Computed values

1. Si(111), with one CH3 on each top Si atom, recoil ejection of H from the surface, kick along the outward normal to the H atom, which has 1 H-C bond to the surface and is outermost, 1.15 nm² cell at 0 K: r2SCAN molecular dynamics (remark: this method missed its lab check on differences between elements' cohesive energies) threshold recoil energy Eth 5.13 eV, ratio of threshold recoil energy to frozen-atom removal energy 1.11